DFT results

1. orthorhombic ScHfNO2 (I2_12_12_1): DFT-HSE06 heat of formation -2.92 eV per atom